Computed values

Q: What does r2SCAN give for PbNiBiF in P4/nmm (uniaxially strained by +1.5% along [001])?
A: The calculated band gap E_g is 0.00 eV.